Calculated properties

When Ca4VO5 (I4/m) is calculated with r2SCAN+U, the average volume per atom is 12.9 Å³ per atom.